Computed values

According to LC-ωPBE-D3(BJ)/SMD//B3LYP-D4, the Ge–H bond-breaking reaction of GeH(SiH3)2–H, a cluster model for SiGe, with HF2⁻(aq) (3 more waters included explicitly, 1 mol dm⁻³ etchant, proceeds directly with no adduct) (remark: this method missed its lab check; the change with temperature is unreliable; ωB97M-V's barriers for Ge and SiGe are far above those from measured etch rates) has a log10 of the Eyring rate constant per bond (s⁻¹) at 80 °C and 1 M etchant of -9.6.